Task: estimate the DFT (r2SCAN) result for the fcc Cu Σ13 (320)[001] symmetric tilt grain boundary containing Bi (site of lowest segregation energy, one solute atom per 0.69 nm²).
Answer: shortest Bi-Cu distance from the solute 2.75 Å, Bader charge of the Bi solute 0.18 e and Voronoi volume of the Bi solute 15.6 Å³